compound; symmetry; system; functional; result
(0 1 0) monoclinic Ge2 Hf2 Ni1 surface; C2/m, #12; 5.9 Å film; GGA-PBEsol; surface energy 2.3 J/m²
Ga2Al2NP3; P3m1; -; GGA-PBEsol; calculated gap between filled and empty levels 0.090 eV
(112̄0) rhombohedral Cs1 Eu1 S2 surface; R3̄m, #166; 4.1 Å film; SCAN+rVV10; electron affinity 4.4 eV
(1 0 0) tetragonal Pt4 Rh4 Ru1 surface; I4/mmm, #139; 4.1 Å film; r²SCAN; density of states within about 0.2 eV of the Fermi level 2.032 states/eV per atom